Simulation summary

With RPBE, we obtain for the jump of one solute Ru atom into a neighboring Ir vacancy in Ir (Fm-3m) (2.72 Å jump with fractional vector 0, 0.5, 0.5) (remark: not checked against measurements; not relaxed in its magnetic state) a migration energy E_m of 2.58 eV. With HSE, we obtain for substitutional NH on the Te site in a freestanding 2H-MoTe2 monolayer (remark: a lower bound, as the guest's own compounds aren't counted; not checked against measurements) a neutral formation energy, Mo-rich, with N from N2 gas and H from H2 gas of -0.51 eV and a neutral formation energy, Te-rich, with N from N2 gas and H from H2 gas of -0.01 eV.